Simulation summary

LAK on r2SCAN geometries gives an O atom (bonded to 1 In, 1 Ga and 1 Zn; to 2 Ga and 1 Zn without the defect; 2.72 Å from the defect) at an O vacancy holding two H (charge +2; as one H on metal and a hydroxyl; the missing O was bonded to 1 In, 1 Ga and 1 Zn; nearest metals In at 2.0 Å, Ga at 2.0 Å, Zn at 2.5 Å, Zn at 2.9 Å and Ga at 2.9 Å) in a-InGaZnO<sub>4</sub> obtained at a quenching rate of 3 K ps⁻¹ (remark: such values missed their lab check; a learned potential made the glass) a ¹⁷O quadrupole coupling C_Q (eQV_zz/h) of 5.31 MHz.
r2SCAN predicts that an O atom (bonded to 3 In; 3.65 Å from the defect) at an O vacancy (charge +2; the missing O was bonded to 1 In, 1 Ga and 1 Zn; nearest metals Zn at 2.1 Å, Ga at 2.4 Å, In at 2.5 Å, In at 3.0 Å and Zn at 3.0 Å) in a-InGaZnO (In:Ga:Zn = 4:2:3) (remark: such values missed their lab check; a learned potential made the glass) has a ¹⁷O quadrupole coupling C_Q (eQV_zz/h) of 4.22 MHz and a quadrupolar asymmetry parameter η<sub>Q</sub> of 0.20.
HSE06 on r2SCAN geometries gives an O atom (bonded to 2 Ga and 2 Zn; to 2 Ga and 1 Zn without the defect; 3.41 Å from the defect) at an O vacancy holding two H (charge 0; as two H on metals; the missing O was bonded to 2 Ga and 1 Zn; nearest metals Zn at 1.9 Å, Ga at 1.9 Å, Ga at 2.1 Å, Ga at 3.0 Å and Ga at 3.1 Å) in a-InGaZnO (In:Ga:Zn = 1:1:4) (remark: such values missed their lab check; a learned potential made the glass; includes a lasting rearrangement of the glass) a ¹⁷O quadrupole coupling C_Q (eQV_zz/h) of -3.63 MHz.
r2SCAN with semicore states gives an O atom (bonded to 3 In and 1 Zn at 2.03 to 2.24 Å) in a-In-Zn-O (cation ratio In:Zn = 2:1) (no defects, quench #2) (remark: such values missed their lab check; a learned potential made the glass) a ¹⁷O quadrupole coupling C_Q (eQV_zz/h) of -1.87 MHz.
LAK on r2SCAN geometries gives an O atom (bonded to 2 In, 1 Ga and 1 Zn; 3.35 Å from the defect) at an O vacancy (charge 0; the missing O was bonded to 2 In and 2 Zn; nearest metals Zn at 1.7 Å, In at 1.7 Å, In at 2.3 Å, Zn at 3.0 Å and Ga at 3.5 Å) in amorphous In-Ga-Zn oxide (In:Ga:Zn = 1:1:2) (remark: such values missed their lab check; a learned potential made the glass; the structure isn't a minimum in HSE06) a ¹⁷O quadrupole coupling C_Q (eQV_zz/h) of -1.67 MHz.
HSE06 on r2SCAN geometries predicts that an O atom (neighbours Ga at 1.82 Å (which has 4 O), Zn at 1.94 Å (4 O), In at 2.13 Å (5 O); 2.5 Å from the defect) at interstitial H (charge -1; as H on metal; nearest metals Zn at 1.7 Å, In at 1.9 Å, Zn at 2.5 Å, Ga at 3.0 Å and In at 3.1 Å) in a-InGaZnO (In:Ga:Zn = 3:1:1) (remark: such values missed their lab check; a learned potential made the glass; usually not the lowest form at this charge) has a ¹⁷O quadrupole coupling C_Q (eQV_zz/h) of 5.06 MHz and a quadrupolar asymmetry parameter η<sub>Q</sub> of 0.16.
r2SCAN predicts that an O atom (bonded to 1 In and 3 Zn; 2.85 Å from the defect) at an O vacancy (charge 0; the missing O was bonded to 4 Zn; nearest metals Zn at 1.5 Å, Zn at 1.8 Å, Zn at 2.0 Å, Zn at 2.4 Å and Zn at 3.2 Å) in a-In-Zn-O (cation ratio In:Zn = 1:5) (remark: such values missed their lab check; a learned potential made the glass) has a ¹⁷O quadrupole coupling C_Q (eQV_zz/h) of 2.50 MHz and a quadrupolar asymmetry parameter η<sub>Q</sub> of 0.18.
HSE06 on r2SCAN geometries predicts that an O atom (bonded to 2 In and 1 Zn; to 2 In, 1 Ga and 1 Zn without the defect; 2.59 Å from the defect) at interstitial H (charge +1; as a hydroxyl; nearest metals Ga at 2.5 Å, In at 2.7 Å, In at 3.0 Å, In at 3.3 Å and Zn at 3.5 Å) in a-InGaZnO (In:Ga:Zn = 2:1:1) (remark: such values missed their lab check; a learned potential made the glass) has a ¹⁷O quadrupole coupling C_Q (eQV_zz/h) of 4.16 MHz.
HSE06 on r2SCAN geometries predicts that an O atom (bonded to 4 Ga; to 3 Ga without the defect; 3.27 Å from the defect) at an O vacancy (charge +2; the missing O was bonded to 3 Ga; nearest metals Ga at 2.0 Å, Ga at 2.1 Å, Ga at 2.7 Å, Ga at 3.0 Å and Ga at 3.0 Å) in non-crystalline Ga<sub>2</sub>O<sub>3</sub> (remark: such values missed their lab check; a learned potential made the glass) has a ¹⁷O quadrupole coupling C_Q (eQV_zz/h) of 3.55 MHz.
HSE06 on r2SCAN geometries predicts that an O atom (bonded to 1 Ga and 2 Zn at 1.86 to 2.00 Å) in amorphous Ga-Zn oxide (Ga:Zn = 1:2) (defect-free, quenched sample 2) (remark: such values missed their lab check; a learned potential made the glass; the sign means little, as η is near 1) has a ¹⁷O quadrupole coupling C_Q (eQV_zz/h) of 4.75 MHz.
r2SCAN with semicore states gives an O atom (bonded to 2 In and 1 Ga at 1.84 to 2.10 Å) in a-In-Ga-O (cation ratio In:Ga = 1:1) (no defects, quench #3) (remark: such values missed their lab check; a learned potential made the glass) a ¹⁷O quadrupole coupling C_Q (eQV_zz/h) of 5.31 MHz.
HSE06 on r2SCAN geometries predicts that an O atom (bonded to 3 In at 2.01 to 2.13 Å) in a-In-Zn-O (cation ratio In:Zn = 5:1) (no defects, quench #1) (remark: such values missed their lab check; a learned potential made the glass) has a ¹⁷O quadrupole coupling C_Q (eQV_zz/h) of 6.08 MHz.
LAK on r2SCAN geometries gives an O atom (bonded to 2 In and 2 Zn at 1.89 to 2.17 Å) in a-InGaZnO (In:Ga:Zn = 4:1:1) (no defects, quench #1) (remark: such values missed their lab check; a learned potential made the glass) a ¹⁷O quadrupole coupling C_Q (eQV_zz/h) of 2.27 MHz.
HSE06 on r2SCAN geometries predicts that an O atom (bonded to 3 Ga; 3.76 Å from the defect) at interstitial H (charge -1; as a hydroxyl; nearest metals Zn at 2.4 Å, Ga at 2.5 Å, Zn at 2.6 Å, Ga at 2.7 Å and Zn at 2.7 Å) in amorphous In-Ga-Zn oxide (In:Ga:Zn = 1:2:1) (remark: such values missed their lab check; a learned potential made the glass; it may ionize in a larger cell; metals trap two of the electrons, and in HSE06 such forms are almost never as stable as charge +1) has a ¹⁷O quadrupole coupling C_Q (eQV_zz/h) of 4.90 MHz.
HSE06 on r2SCAN geometries gives an O atom (bonded to 3 In and 1 Zn; 3.79 Å from the defect) at interstitial H (charge -1; as a hydroxyl; nearest metals Ga at 2.4 Å, Zn at 2.5 Å, In at 3.1 Å, Ga at 3.4 Å and Zn at 3.7 Å) in amorphous In-Ga-Zn oxide (In:Ga:Zn = 1:3:2) (remark: such values missed their lab check; a learned potential made the glass; it may ionize in a larger cell; metals trap two of the electrons, and in HSE06 such forms are almost never as stable as charge +1) a ¹⁷O quadrupole coupling C_Q (eQV_zz/h) of 2.56 MHz.
LAK on r2SCAN geometries predicts that an O atom (bonded to 2 In and 2 Zn; 3.69 Å from the defect) at an O vacancy (charge +2; the missing O was bonded to 2 In and 1 Zn; nearest metals Zn at 2.0 Å, In at 2.4 Å, In at 2.5 Å, In at 3.4 Å and In at 3.5 Å) in amorphous In-Ga-Zn oxide (In:Ga:Zn = 5:1:3) (remark: such values missed their lab check; a learned potential made the glass) has a ¹⁷O quadrupole coupling C_Q (eQV_zz/h) of -3.62 MHz.